DFT results

optB88-vdW gives Sr2HfPbO6 (space group Fm-3m) (at 4.5 GPa) a hole conductivity effective mass (directional harmonic mean) of 1.265 m_0. GLLB-SC predicts that O3Y2 (space group #11) ((010) plane strained biaxially by +0.75%) has a hole conductivity effective mass (directional harmonic mean) of 1.404 m_0. LDA gives Al5BP6 (space group #8) a hole conductivity effective mass (directional harmonic mean) of 0.352 m_0. PBE gives NbO5V (space group #9) (+4.5% strain along [001], no Poisson relaxation) a hole conductivity effective mass (directional harmonic mean) of 3.567 m_0, an E(ε) − E(0) of 9.169 meV atom⁻¹ and a longitudinal stress in uniaxial tension (+) or compression (−) of 5.621 GPa.